DFT results

crystal & symmetry & method & pressure coefficient of the band gap dE_g/dP [meV/GPa] & theoretical band-gap deformation potential dE_g/d ln V [eV] & theoretical dE_g^dir/d ln V [eV] & B [GPa] \\
\hline
SrYCoO4 & I4mm & r²SCAN+U & 4.4 & -0.76 & -2.99 & 171 \\